compound  symmetry  case  experiment  method  remark  result
Br<sub>3</sub>IK<sub>2</sub>Te  Fmm2, No. 42  -  -  DFT-PBEsol  -  volume 36.9 Å³/atom
AsO<sub>6</sub>PbPt  P312, No. 149  Cu<sub>i</sub><sup>0</sup>, 27-atom cell  -  r2SCAN+rVV10  -  density of states within about 0.4 eV of the Fermi level 0.257 states/eV per atom; spin polarisation near the Fermi level -26.44 %; net spin moment of the cell 0.897 μB; largest spin moment on one atom 0.431 μB
Al5AsSb4  Imm2  -  -  DFT-r2SCAN  -  mean electron mass 0.38 m_e
Pd<sub>2</sub>S<sub>2</sub>Y<sub>7</sub>  Imm2, No. 44  (010) slab, 22.3 Å film  -  DFT-r2SCAN  -  mean distance to the nearest neighbour 2.832 Å; distance between the film's outermost nuclei 21.13 Å; shortest distance between two atoms 2.730 Å
iron trigallide  P4<sub>2</sub>/mnm, No. 136  Hg<sub>Ga</sub> (3-fold site), 1 in 24  -  DFT-r2SCAN  doubtful: the cells may be in different spin or electronic states, so their differences needn't come from the stated change  lattice constant a 6.200 Å; lattice constant c 6.596 Å; change in volume per atom 2.031 %
iron metagermanate clinopyroxene  -  (001) slab, 10.0 Å film  -  DFT-r2SCAN  -  ionization energy 4.61 eV
Co<sub>3</sub>NPd  Pm-3m, No. 221  V<sub>Pd</sub><sup>0</sup>, 40-atom cell  -  DFT-r2SCAN  -  mean outward shift of the defect site's first shell of neighbours -0.002 Å; largest shift of a host atom 0.023 Å
SnS2  R-3m  Y substituting for Sn (site 1 of 2), 1 in 12  undoped SnS2 (CdI2 type, P-3m1): band gap = 2.21 eV (indirect, optical absorption)  DFT-HSE06  -  calculated widest gap near the Fermi level 1.955 eV; calculated gap between filled and empty levels 0.000 eV
BaCaZnSb2  Cmc21  neutral Sb vacancy (8-fold site), 30-atom cell  -  DFT-r2SCAN  -  mean outward shift of the defect site's first shell of neighbours 0.043 Å; largest shift of a host atom 0.654 Å
AlAsIn<sub>6</sub>P<sub>6</sub>  R3m, No. 160  V<sub>P</sub><sup>0</sup> (site 2 of 6), 42-atom cell  -  r2SCAN+D3(BJ)  doubtful  net spin moment of the cell 0.333 μB; largest spin moment on one atom 0.035 μB
Mg5ZnO6  Pmmm  -  -  DFT-HSE06  -  calculated widest gap near the Fermi level 5.237 eV; calculated gap between filled and empty levels 5.237 eV
GeSiTi<sub>2</sub>Zr<sub>2</sub>  P4mm, No. 99  In<sub>Si</sub>, 1 in 4  -  DFT-r2SCAN  -  density of states within about 0.4 eV of the Fermi level 0.828 states/eV per atom
CdMg<sub>2</sub>S<sub>4</sub>Zn  Cm, No. 8  -  -  DFT-PBEsol  -  energy of formation -1.06 eV/atom
AsSc<sub>4</sub>Te<sub>4</sub>  C2/m, No. 12  -  -  DFT-PBEsol  -  elastic Debye temperature 291.8 K
AuInTe<sub>2</sub>  I-42m, No. 121  -  -  DFT-PBEsol  -  elastic constant C13 6.95 GPa; elastic constant C33 27.18 GPa; elastic constant C44 2.64 GPa; Poisson's ratio (Hill average) 0.331
TiY<sub>8</sub>  I4/mmm, No. 139  (101) slab, 8.8 Å film  -  r2SCAN+D3(BJ)-ATM+SOC  doubtful: it includes the strain energy of another functional's geometry  surface energy 1.15 J/m2
C<sub>3</sub>Hf<sub>4</sub>  R-3m, No. 166  (11-20) slab, 4.9 Å film  -  DFT-PBEsol  -  work function 3.46 eV
La<sub>3</sub>P<sub>2</sub>  R-3m, No. 166  (11-20) slab, 6.2 Å film  -  DFT-PBEsol  -  surface energy 1.03 J/m2
FeMoNiPt  -  thin (100)-oriented layer, about 7 Å thick, with Ru for the outermost Fe  -  DFT-PBEsol  -  net moment 0.24 μB/atom
AgAlZr  I4mm, No. 107  (110) slab, 10.7 Å film  -  DFT-HSE06  -  calculated band gap 0.00 eV
Cu<sub>4</sub>Ni<sub>3</sub>  C2/m, No. 12  (100) slab, 16.1 Å film  -  r2SCAN+rVV10  -  surface energy 2.53 J/m2
Co<sub>4</sub>NiPt<sub>3</sub>  Immm, No. 71  (010) slab, 7.5 Å film  -  MACE-MPA-0 (machine-learned potential)  -  surface energy 2.15 J/m2
KNi<sub>2</sub>P<sub>2</sub>Sb<sub>2</sub>  Immm, No. 71  (100) slab, 6.3 Å film  -  DFT-PBEsol  -  surface energy 0.80 J/m2
Mg4ScRh5  P4/mmm  (110) surface, 6.6 Å film  -  DFT-PBEsol  -  density of states within about 0.2 eV of the Fermi level 0.906 states/eV per atom